Computed values

| compound | space group | case | functional | remark | total net spin on boron atoms [electrons] | total net spin on hydrogen atoms [electrons] | total net spin on nitrogen atoms [electrons] |
|---|---|---|---|---|---|---|---|
| boron nitride | F-43m | H interstitial complexed with the H interstitial, charge +1, spin 1/2, about C3v symmetry | DD-PBE0 on HSE06 geometries | this charge is never the stable one | 0.25 | 0.35 | 0.40 |